Compound  Space group  Case  experimental value  Theory  Result
LiBiBr4  P2/c  -  -  HSE06  calculated least direct gap 3.73 eV
Fe₃YBa₂O₈  No. 123  -  -  r²SCAN  density 6.06 g/cm³; energy above competing phases 10 meV/atom; cohesive energy 5.74 eV/atom
calcium ferrite-type Al₂CaO₄  -  -  -  the study of doping limits (r2SCAN, against HSE06's band edges)  p-type doping limit above the valence-band top 0.84 eV
chalcopyrite InAgTe₂  -  -  band gap 0.95 eV (chalcopyrite, thermal gap at 0 K)  QSGW  calculated band gap 1.34 eV
Mn₃Co₂O₈  No. 31  -  -  r2SCAN+U  largest atomic moment 2.58 μB; magnetisation 0.27 T; lead of parallel spins over the best other order -43 meV per magnetic atom
tetragonal Mo2B  I4/mcm  (310) surface  -  r²SCAN  surface energy 3.34 J/m2
AgPt₁₆Y₁₅P₁₆  No. 42  -  -  r²SCAN  shear modulus 54 GPa; Young's modulus 142 GPa
GaPt₃La₂Si₄  No. 115  -  -  RPBE  adsorption energy of H by RPBE -0.29 eV
SnCdCu₂Te₂Se₂  No. 5  (100)-oriented surface  -  r2SCAN+rVV10  surface energy 0.39 J/m2
InAuAg₃  No. 62  -  -  r²SCAN  net moment 0.00 μB/atom
SnGa₈Si₇O₂₈  No. 1  -  -  r²SCAN  shear modulus 57 GPa; Young's modulus 146 GPa
Tl₂Ge₂Se₅  No. 15  -  -  r2SCAN+rVV10  energy of formation -0.40 eV/atom